First-principles data

When a Ga atom (bonded to 5 O; 3.94 Å from the defect) at an O vacancy (charge +2; the missing O was bonded to 1 In and 2 Ga; nearest metals In at 2.2 Å, Ga at 2.4 Å, Ga at 2.8 Å, Ga at 2.9 Å and Zn at 3.0 Å) in amorphous In-Ga-Zn oxide (In:Ga:Zn = 1:3:2) is calculated with r2SCAN (remark: not checked against measurements; a learned potential made the glass; without the cell's charged background, about 0.2 eV higher per unit of positive charge; with the core hole its sign may differ), the initial-state Ga 1s binding-energy shift (relative to its element's mean in the defect-free film) is 0.64 eV and the initial-state Ga 1s binding-energy shift (relative to the same atom without the defect) is 0.59 eV.
When an ordered monolayer of the sulfonic acid C8H18O3S (R-SO3H → RSO3* + H*, R = octyl, H* on a surface anion) on pristine MgO(100) (3.79 molecules per nm², 1 per cell) is calculated with r2SCAN+rVV10 on rev-vdW-DF2 geometries (remark: not checked against measurements), the reaction energy per molecule (from the uncoated surface and the gas, negative if favourable) is -2.58 eV.
We ran LAK on r2SCAN geometries on an O atom (bonded to 3 Ga; 2.41 Å from the defect) at an O vacancy holding two H (charge 0; as two H on metals; the missing O was bonded to 3 Ga; nearest metals Ga at 1.9 Å, Ga at 2.3 Å, Ga at 2.4 Å, Ga at 2.9 Å and Ga at 3.0 Å) in a-InGaO (In:Ga = 1:2) (remark: such values missed their lab check; a learned potential made the glass) and found that its quadrupole coupling C_Q of ¹⁷O is 5.55 MHz.
We ran HSE06+D3(BJ) + transition-state theory with a kT/h prefactor on an O dangling bond (backed by one Al) near the interface of amorphous Al2O3 on monolayer MoS2 (0.9 Å into the amorphous Al2O3 from interface 2, total charge 0, reaction: O-H → bare O + H on a nearby anion) (remark: one path at one site in one model; a route with other bond changes is lower; not checked against measurements) and found that its log10 of the zero-point-corrected forward rate per second (at 125 °C) is -31.9 and its log10 of the zero-point-corrected forward rate per second (at 400 °C) is -13.3.
We ran r2SCAN on HSE06 geometries on Li_Zn–Cu_Zn in wurtzite ZnO (charge 0, spin 1, about Cs symmetry, nucleus: O with 1 Cu at 1.85 Å, 2 Zn at 1.97 Å and 1 Li at 2.17 Å, 1.85 Å from the atom with the most spin) and found that its quadrupole coupling eQVzz/h of ¹⁷O is -3.47 MHz and its net spin on the atom (in its Voronoi cell) is 0.273 electrons.
We ran HSE06 on r2SCAN+rVV10 geometries on GaN in the flat-layer P6_3/mmc-type hexagonal structure (planarity imposed), with Mg on 16.7% and Hf on 16.7% of cation sites (clamped to the wurtzite phase's (0001) plane at -2% biaxial strain, one quasi-random Ga32Mg8Hf8N48 cell) (remark: this method missed its lab check) and found that its theoretical band gap (counting any defect levels) is 2.72 eV.
We ran HSE06 (partly with r2SCAN force constants) + T-matrix and Boltzmann transport on Br on C's site in 3C-SiC (F-43m) (charge +1, no free-carrier scattering, 1e20 defects/cm³, 300 K, relaxation-time approximation) (remark: the same calculation in r2SCAN missed its lab check on dopants that give free carriers; the defect's scattering is probably a little low; may not be converged in the phonon mesh; from a small supercell, whose images affect the defect strongly) and found that its phonon frequency (below which 50% of the heat is carried) is 2.0 THz and its phonon mean free path (below which 50% of the heat is carried) is 2500 nm.
When a Zn atom (bonded to 5 O; 3.61 Å from the defect) at interstitial H (charge +1; as a hydroxyl; nearest metals Zn at 2.4 Å, Zn at 2.4 Å, In at 2.5 Å, In at 2.6 Å and In at 2.7 Å) in amorphous In-Ga-Zn-O (In:Ga:Zn = 2:1:3) is calculated with r2SCAN (remark: such values missed their lab check; a learned potential made the glass), the quadrupole coupling C_Q of ⁶⁷Zn is -9.5 MHz and the field-gradient asymmetry η is 0.69.